Computed values

Pd5ZnSe [P4/mmm] / MACE-MPA-0 (machine-learned potential) / volume 16.1 Å³ per atom
RbAgS [P4/nmm] / PBEsol+D3(BJ) / lowest optical phonon at the zone centre (negative if imaginary) 64.94 cm⁻¹
fluorite-type CoSi2 [Fm-3m] / DFT (PBEsol) / density of states within about 0.2 eV of the Fermi level 0.339 states/eV per atom / mean Fermi velocity 7.560 10⁵ m/s
Nb2O5 [Cm] / HSE06@PBE / theoretical smallest direct gap 4.642 eV [experimental value: Nb2O5 (orthorhombic, Pbam): band gap = 3.5 eV]
Hf4AuMgAl6 [C2/m] / DFT (PBEsol) / formation energy -0.42 eV per atom
Ba2TiPbO6 [Amm2] / HSEsol / theoretical smallest direct gap 2.323 eV
ordered Ga0.5Al0.5Sb [Cm] / DFT-LDA / density of states within about 0.2 eV of the Fermi level 0.409 states/eV per atom
GaTe, free-standing 2D crystal / MS2 / ionization potential 5.50 eV
ordered Ge0.25Si0.75O2 [C2], (001) plane strained biaxially by +0.8% / HSE06 hybrid DFT / theoretical band gap 6.92 eV
ScAlO3 [R3c], under an applied pressure of 4 GPa / DFT (PBEsol) / lattice constant a 5.046 Å / lattice constant c 12.99 Å / density 4.172 g/cm³ / mean distance to the nearest neighbour 1.901 Å / shortest distance from O to its first shell of neighbours 1.865 Å / longest distance from O to its first shell of neighbours 2.196 Å [experimental value: ScAlO3 (perovskite, Pnma) at ambient pressure: density = 4.28 g/cm³]
Cd4HfSnO8 [P2/m], +1% equibiaxial strain in (010), other strain components zero / DFT (PBE) / mean electron effective mass 0.17 electron masses
ordered Mg0.5Zn0.5Se [P3m1] / r2SCAN meta-GGA / bulk modulus 56 GPa